DFT results

Compound	Symmetry	System	Functional	Remark	Result
adsorbed cyclo[C(CH)CCCHCH] on the Si-terminated NiSi2(111) surface	-	-	r2SCAN+rVV10//rev-vdW-DF2	the same calculation in rev-vdW-DF2 missed its lab check	formation energy relative to CH4(g) and H2(g) 9.06 eV
two-dimensional NbOBr2 monolayer with the NbOI2-type lattice	-	in a form with no polar shift, on its own relaxed lattice	LDA	not checked against measurements; it has no polar well	ΔE relative to the polar phase 0.0 meV per 8-atom cell
dissociative electron attachment to gas-phase SiH(NiPr2) producing SiH⁻ and NiPr2	-	-	PBE0-D3(BJ)//ωB97X-D3(BJ)	not checked against measurements	thermodynamic threshold energy at 0 K 2.55 eV
reaction of adsorbed cyclo[CCCH2CH2CCHCH2CH] with adsorbed O to adsorbed cyclo[CCCH2CHCCHCH2CH] and OH on Ir(111)	-	-	harmonic transition-state theory on r2SCAN+rVV10//rev-vdW-DF2	the same calculation in rev-vdW-DF2 missed its lab check on barriers; the barrier may be too low, as DFT didn't follow the whole path	log10 of the forward rate coefficient in s⁻¹ per surface site at 200 °C, for unit coverages of the reactants -2.5; log10 of the forward rate coefficient in s⁻¹ per surface site at 300 °C, for unit coverages of the reactants 0.3; log10 of the forward rate coefficient in s⁻¹ per surface site at 400 °C, for unit coverages of the reactants 2.2; log10 of the reverse reaction rate per site in s⁻¹ at unit coverages and 300 °C 2.7
monoclinic Ga2O3	No. 12	cleavage along the (001) plane, β-gallia-type structure, axes b < c < a, β = 104°	r2SCAN	this method missed its lab check; may depend on the slab's thickness; leaves out plastic flow and lattice trapping	Griffith fracture toughness K_Ic (min. over crack front orientations) 0.80 MPa m^0.5; ideally brittle (Griffith) mode I toughness, maximised over crack front orientation 0.83 MPa m^0.5
4H-SiC	No. 186	complex of a nitrogen interstitial and a nitrogen interstitial (N_i–N_i), 4H polytype, charge +1, spin 1/2, about C1 symmetry, nucleus: Si with 4 C at 1.85 to 1.90 Å, 2.78 Å from the atom with the most spin	PBEsol on HSE06 geometries	this charge is never the stable one	integrated spin magnetization in the atom's Voronoi volume 0.061 electrons
180° ferroelectric domain wall lying in the (10-10) plane of wurtzite Ga0.833B0.167N	-	the zigzag inversion boundary IDB*, one random arrangement of 216 sites	PBEsol on r2SCAN+rVV10 geometries	not checked against measurements	domain-wall energy 337 mJ/m²; mean barrier for sideways motion of the flat domain wall by one step 560 mJ/m²
In-site-doped In2O3 (Ia-3) with [Ta]/([Ta] + [In]) = 3.12% (9.5×10²⁰ cm⁻³)	-	periodic array of neutral dopants, site beside 6 O, at the undoped r2SCAN lattice, site symmetry 2, no spin-orbit coupling	r2SCAN	not checked against measurements; another form is close in energy, and other methods may prefer it	Fermi energy measured from the bottom of the conduction band in the dopant-free host with as many added electrons and a uniform neutralizing background 1.702 eV
O adatom on the Mo(110) surface with an initial CO areal density of 7.1 nm⁻²	-	1.12 nm² cell	optB88-vdW//rev-vdW-DF2	the same calculation in rev-vdW-DF2 missed its lab check on clean surfaces	formation energy relative to H2O(g) and H2(g) -1.73 eV; change in adsorbate binding energy from the clean surface (positive = weakened, negative = strengthened) 0.18 eV
InGaZnO4 in the amorphous state	-	O atom (bonded to 2 In, 1 Ga and 1 Zn; 3.81 Å from the defect) at interstitial H (charge -1; as H on metal; nearest metals Zn at 1.6 Å, Ga at 1.8 Å, Ga at 2.7 Å, In at 3.1 Å and Ga at 3.3 Å)	LAK on r2SCAN geometries	such values missed their lab check; a learned potential made the glass; usually not the lowest form at this charge	C_Q (e²qQ/h) of ¹⁷O -3.19 MHz
zinc-blende SiGe	No. 216	complex of a hydrogen interstitial and a silicon vacancy defect (H_i–Vac_Si), an ordered alloy, charge -1, C3v symmetry	RPBE at r2SCAN's lattice	the ground state's spin is unsure; another spin is lower in r2SCAN	H–Ge bond length at the defect (64-site supercell, single k-point) 1.552 Å
gaseous MoCl(NCMe)⁻	-	quintet, anion of: (acetonitrile)chloromolybdenum	ωB97X-D3(BJ)	-	Hirshfeld charge on Mo 0.11 e; Hirshfeld charge on Cl -0.50 e; Hirshfeld charge on the acetonitrile ligand -0.61 e; Hirshfeld spin population ρ_spin(Mo) 4.36; Hirshfeld spin population ρ_spin(Cl) 0.13; Hirshfeld spin population on the acetonitrile ligand -0.49
reaction Al(C2H5)2(hfac)* → Al(C2H5)(hfac)* + C2H5* on Al-terminated θ-CuAl2(001)	-	hfac: hexafluoroacetylacetonate	RPBE//rev-vdW-DF2	this method puts whole depositions too far uphill	ΔE of reaction with adsorbates at infinite separation -0.56 eV
the gas-phase dissociative ionization e⁻ + SnHF → SnH⁺ + F + 2 e⁻	-	-	B2GP-PLYP-D3(BJ)//ωB97X-D3(BJ)	not checked against measurements	thermodynamic threshold energy at 0 K 12.17 eV
adsorbed SiH3N(CH3)2 on the silicon-terminated (210) surface of TiSi (indexed with b < c < a)	-	-	rev-vdW-DF2	-	d_max(Si-H) within the adsorbate 1.67 Å
the gas-phase dissociation ZrH2Cl → ZrH2 + Cl	-	-	ωB97M-V//ωB97X-D3(BJ)	not checked against measurements; a structure keeps a stray imaginary mode	bond strength (BDE, 0 K) 5.35 eV
rutile TiO2 supercell (16 formula units) with 1 Al substituting for Ti and 1 F for O	-	lowest arrangement found, stress-free, space group Cm	r2SCAN+rVV10	not checked against measurements	average Ti–ligand bond length 1.948 Å; shortest bond distance involving titanium 1.791 Å; CN_eff(Ti) 5.9; largest deviation of Ti from its ideal lattice site 0.19 Å; average Al–ligand bond length 1.900 Å; shortest bond distance involving aluminum 1.876 Å
gaseous Li(Me-amd)	-	name: (N,N'-dimethylacetamidinato)lithium	binary-encounter-Bethe (BEB) theory on Hartree-Fock orbitals with an ωB97M-V threshold	not checked against measurements	electron-impact ionization rate constant (Maxwellian EEDF, Te = 2 eV) 1.1e-15 m³/s; electron-impact ionization rate constant (Maxwellian EEDF, Te = 3 eV) 5.6e-15 m³/s; electron-impact ionization rate constant (Maxwellian EEDF, Te = 5 eV) 2.8e-14 m³/s; electron-impact ionization rate constant (Maxwellian EEDF, Te = 10 eV) 1.2e-13 m³/s
appearance of H⁺ from gaseous IrH(CO) under electron impact (co-products: Ir(CO) + 2 e⁻)	-	-	B2GP-PLYP-D3(BJ)//ωB97X-D3(BJ)	not checked against measurements; includes a large, rough spin-orbit shift	thermodynamic threshold energy at 0 K 16.28 eV
encounter complex in the gas-phase protolytic reaction of In(CH3)3 with N2H4 yielding In(NH2NH)(CH3)2 and CH4	-	singlet	ωB97X-D3(BJ)	-	S_rel (298 K, 1 bar, separated reactants as zero) -154.3 J/(mol K); net Hirshfeld charge on the first reactant moiety -0.22 e
amorphous oxide of Ga and Zn in the atomic ratio 2:1	-	Ga atom (neighbours O at 1.82, 1.84 and 1.88 Å; nearest metal Ga at 2.80 Å; 1.48 Å from the defect) at an O vacancy (charge +1; the missing O was bonded to 3 Ga; nearest metals Ga at 1.5 Å, Ga at 2.0 Å, Ga at 2.9 Å, Zn at 3.4 Å and Ga at 3.5 Å)	r2SCAN	a learned potential made the glass; this form is never the stable one in HSE06	s-projected atomic spin population (PAW sphere) 0.051 electrons; atomic p spin population (PAW sphere) 0.082 electrons; d contribution to the atomic spin moment inside the PAW sphere 0.014 electrons
alpha-Al2O3	-	phosphorus-for-aluminum substitution (P_Al), charge -1, spin 1/2, about C3 symmetry, nucleus: Al with 6 O at 1.79 to 2.06 Å, 2.96 Å from the atom with the most spin, mean of 3 alike	DD-PBE0 on HSE06 geometries	-	e²qQ/h of ²⁷Al -3.71 MHz; integrated spin magnetization in the atom's Voronoi volume 0.001 electrons
α-PbO2-like TiO2 with 2 Ti → Ga and 1 O vacancy per 8-formula-unit cell	-	lowest arrangement found, stress-free	PBEsol	the same calculation in r2SCAN+rVV10 missed its lab check; these methods wrongly put other TiO2 phases below rutile; the α-PbO2-type cell's phonons weren't tested	total energy referenced to the rutile polymorph 8.6 meV per formula unit
gaseous Mo(O)Et	-	name: ethyloxomolybdenum	PBE0-D3(BJ)//ωB97X-D3(BJ)	the doublet is spin-contaminated, so the true gap may differ much	change in electronic energy from quartet to doublet 0.46 eV
CH3C(O)CHCHCHC adsorbed on Ru(0001)	-	-	rev-vdW-DF2	-	net atoms-in-molecules (AIM) charge of the adsorbate -1.03 e; change in work function due to adsorption of one adsorbate per 1.02 nm² -0.88 eV; ω_max of the adsorbate (harmonic) 3041 cm⁻¹
a free-standing (011) film of 8 cation layers cut from antipolar orthorhombic (Pbca) ZrO2	-	indexed on a 10.1 × 5.3 × 5.1 Å cell, with 6 H2O taken up on each face per 74 Å² cell	PBEsol on r2SCAN+rVV10 geometries	not checked against measurements; sensitive to the arrangement of H	magnitude of the vacuum-level step across the film 0.01 eV
B3-type AlN with Sc at 8.33% cation-site occupancy	-	stress-free, one quasi-random Al44Sc4N48 cell	PBEsol	the same calculation in HSE06 missed its lab check	calculated E_gap (counting any defect levels) 3.2 eV
low-cristobalite SiO2 (101) facet terminated by single silanols at 4.9/nm²	-	surface O atom (bonded to H and Si, and to Hf of the adsorbate; level with the adsorbate-free surface's top heavy atom) beside the adsorbed product of the step O-HfCl3* + N2H4 → O-HfCl2(NHNH2)* + HCl (earlier: HfCl4 binds at O-H and loses Cl as HCl), coverage 0.61 per nm²	HSE06 ΔSCF on r2SCAN+rVV10 geometries	its lab check passed, but had no case like this; the product may have lower forms	O 1s BE (vs. E_vac of the adsorbate-free surface, one-point calibration to experiment) 539.39 eV; XPS chemical shift of O 1s from the substrate component 1.44 eV
gas-phase dissociative electron attachment e⁻ + SiH3(OEt) → SiH3 + OEt⁻	-	-	r2SCAN-D4//ωB97X-D3(BJ)	not checked against measurements	thermodynamic threshold energy at 0 K 2.83 eV
layered hexagonal (held flat) Zn0.67Mg0.33O with Sr on 8.33% of the cation sites	-	stress-free, one quasi-random Zn28Mg16Sr4O48 cell	r2SCAN+rVV10	not checked against measurements	a-axis length 3.503 Å; lattice constant c 4.425 Å
silicon nitride wet-etch step in which aqueous H3O⁺ breaks the Si-N bond of the model cluster Si(NH2)3-NHSi(NH2)3 by acid hydrolysis	-	3 further explicit waters, etchant at 1 mol/L, associative path	ωB97M-V/SMD//B3LYP-D4	this method missed its lab check	electronic energy of the product complex relative to the isolated reactants -224.0 kJ/mol
amorphous In-Ga-Zn-O (In:Ga:Zn = 4:2:3)	-	In atom (with a share of the trapped electrons; neighbours O at 2.10, 2.25 and 2.25 Å; nearest metal Zn at 2.67 Å; 2.65 Å from the defect) at interstitial H (charge -1; as a hydroxyl; nearest metals Zn at 2.5 Å, In at 2.5 Å, In at 2.5 Å, In at 2.7 Å and Zn at 2.9 Å)	r2SCAN ΔSCF	not checked against measurements; a learned potential made the glass; it may ionize in a larger cell; metals trap two of the electrons, and in HSE06 such forms are almost never as stable as charge +1; without the cell's charged background, about 0.2 eV higher per unit of positive charge	In 3d core-level shift (CLS) from the mean In binding energy in the pristine film -0.49 eV